DFT results

Crystal & Space group & System & Theory & Remark & Result & experiment \\
\hline
O(2×1)/Mo(110) with threefold-hollow adsorption at θ_O = 0.5 & - & N atom (in C2H6N; bonded to 2 C, and to 2 Mo of the surface) of reacted HfCp(NMe2)3 (split into C9H17HfN2 (on Mo and O) and C2H6N (on Mo)), surface coverage 0.89 nm⁻² & RPBE ΔSCF on r²SCAN+rVV10 geometries & its lab check passed, but had no case like this; other products may be lower & core-level N 1s binding energy (from the Fermi level, calibrated to one measured line) 398.40 eV & - \\
mono-H-terminated Si(100)-(2×1) (one H bonded to each dimer atom) following adsorption of 2.5 HCl per nm² & - & 1.18 nm² surface cell & r²SCAN+rVV10 & a rebuilt layer, which a real surface needn't reach; this method missed its lab check on level shifts & shift of the vacuum level from the unmodified surface (against the potential deep in the slab) 0.38 eV & - \\
clean Si0.5Ge0.5(100)-p(2×2) with buckled dimers & - & Cl atom (in ClMoO2; bonded to Mo) of reacted MoO2Cl2 (split into ClMoO2 (on Ge and Si) and Cl (on Si)), surface coverage 0.82 nm⁻² & PBEsol ΔSCF on r²SCAN+rVV10 geometries & not checked against measurements; one random arrangement of the alloy; other products may be lower; less sure, as electrons probably drifted into a level that the hole pulls down & core-level Cl 2p3/2 binding-energy shift (relative to Cl bonded to Mo in gaseous MoO2Cl2) -2.62 eV & - \\
Ga1 In1 O4 Zn1 & R3m & H interstitial, ordered approximant, net defect charge +1 e, 1×10²⁶ defects/m³, e-ph scattering omitted & r²SCAN + T-matrix and Boltzmann transport & this method missed its lab check on dopants that give free carriers; the defect's scattering is probably a little low; the real, disordered material conducts heat much less well; rough, as an atom is too loosely held to be harmonic & mean phonon-defect scattering rate from the force-constant change alone (0.5 THz) 0.078 ns⁻¹; mean phonon-defect scattering rate from the force-constant change alone (1 THz) 1.2 ns⁻¹; mean phonon-defect scattering rate from the force-constant change alone (1.5 THz) 9.8 ns⁻¹; mean phonon-defect scattering rate from the force-constant change alone (2 THz) 56 ns⁻¹; mean phonon-defect scattering rate from the force-constant change alone (3 THz) 73 ns⁻¹; mean phonon-defect scattering rate from the force-constant change alone (4 THz) 61 ns⁻¹ & - \\
gas-phase dissociation BCl(OEt) → B(OEt) + Cl & - & - & PBE0-D3(BJ)//ωB97X-D3(BJ) & not checked against measurements & bond dissociation energy at 0 K 3.42 eV & - \\
Si-Ge bond-breaking step in wet etching of SiGe (modeled by the Si(GeH3)(OH)2-GeH3 cluster) by liquid water & - & microsolvated by 3 additional waters, in pure water, associative channel & LC-ωPBE-D3(BJ)/SMD//B3LYP-D4 & this method missed its lab check; ωB97M-V's barriers for Ge and SiGe are far above those from measured etch rates & Gibbs energy barrier at 25 °C (largest rise from the reactants or any minimum reached first) 92.3 kJ/mol; log10 of the Eyring rate per bond in s⁻¹ (25 °C, in pure water) -3.4 & - \\
dissociative (e,2e) ionization of gas-phase AlH(AsH3) to AsH3⁺ and neutral AlH & - & - & PBE0-D3(BJ)//ωB97X-D3(BJ) & not checked against measurements; the neutral has a lower form & thermochemical threshold energy at 0 K 9.98 eV & - \\
gas-phase dissociative ionization e⁻ + Sn(NMe2)3 → Sn(NMe2)2 + NMe2⁺ + 2 e⁻ & - & - & ωB97M-V//ωB97X-D3(BJ) & not checked against measurements; a ground state's spin is unsure; the ion is taken intact, though it has a lower isomer & thermochemical threshold energy at 0 K 9.60 eV & - \\
β-Si3N4(0001) with 6.0 F and 6.0 NH per nm² & - & recoil ejection of SiF from the surface, kick 25° from the outward normal at a random open azimuth to the group SiF as a whole, which has 3 Si-N bonds to the surface and whose Si lies 1.28 Å below the highest atom, 1.50 nm² cell at 0 K, one trajectory after a recoil of 21.89 eV & r²SCAN molecular dynamics & - & magnetic moment within the SiF's atomic spheres (at 69.57 fs) 0.00 μB; magnetic moment within the SiF's atomic spheres (at 92.06 fs) 0.06 μB; magnetic moment within the SiF's atomic spheres (at 125.03 fs) 0.28 μB & - \\
calcium-doped tetragonal HfO2 (space group P42/nmc) with Ca on 6.25% of its cation sites and compensating vacancies on 3.12% of its O sites & - & fully relaxed, single Hf30Ca2O62 SQS & r2SCAN & not checked against measurements; the tetragonal cell is distorted, and is tetragonal only on average & shortest edge of the pseudocubic cell 5.102 Å; middle edge of the pseudocubic cell 5.103 Å; longest edge of the pseudocubic cell 5.147 Å & - \\
non-crystalline SiO2 with 4.1 surface OH groups per square nanometer & - & reaction [C4H7O2]* + Ru(tmm)(CO)3 → [C4H7O2]Ru(tmm)(CO)2* + CO (Ru(tmm)(CO)3 = tricarbonyl(trimethylenemethane)ruthenium) at a full inhibitor layer of butanoic acid (bound by nPrCOOH + OH* → C4H7O2* + H2O; 3.4 per nm²), less one molecule per cell,, cell footprint 1.45 nm², gas pressure set to 10 Pa & transition-state theory on HSE06-D3(BJ)//r²SCAN+rVV10 & not checked against measurements; an unconfirmed saddle; one patch of a glass that a learned potential made; the slab has a lower form; with estimated vibrations & log10 of the rate constant of the reaction from the adsorbed state in s⁻¹ (250 °C) -4.2 & - \\
wurtzite GaN & - & Fe-vacancy pair (Fe_{Ga}–Va_{N}), charge +1, spin 5/2, about Cs symmetry, nucleus: Ga with 4 N at 1.94 to 1.95 Å, 3.19 Å from the atom with the most spin, mean of 2 alike & HSE06 & the sign means little, as η is near 1 & quadrupole coupling eQVzz/h of ⁶⁹Ga 4.30 MHz; field-gradient asymmetry η 0.91 & - \\
Ta & Im-3m & (210)-oriented surface, vicinal to (110), no surface reconstruction & PBEsol & not checked against measurements & work function 4.18 eV & Ta (bcc (A2), Im-3m): work function 4.25 eV (thermionic emission) \\
H-free a-SiO_xC_y with 9 at.% C (cell composition Si42C10O64) & - & reaction Si-O + HF → Si-F + H-O of one molecule with one Si-O bond, min. found across such bonds & PBE0-D3(BJ) on r²SCAN+rVV10 geometries & barely checked against measurements; the glass is a bond-switching model; probably about 0.2 eV too low, to judge by coupled cluster on molecules & transition-state energy (relative to the free gas and the empty glass) 0.09 eV & - \\
monoclinic ZrO2 & - & C-Si pair (C_{O}–Si_{Zr}), charge +2, on the O site with 3 Zr at 2.05 to 2.16 Å, atom: C with 2 O at 1.43 to 1.47 Å, 1 Si at 1.85 Å and 1 Zr at 2.44 Å, part of the defect & HSE06 ΔSCF on r²SCAN geometries & such values missed their lab check & core-level C 1s binding-energy shift (relative to interstitial C at charge +4) -6.82 eV & - \\
SiCl4 on Si-terminated Mo5Si3(110) & - & - & RPBE//rev-vdW-DF2 & the same calculation in rev-vdW-DF2 missed its lab check & adsorption energy (negative if bound) 0.22 eV; formation energy (against HCl(g), SiH4(g) and H2(g)) -2.53 eV & - \\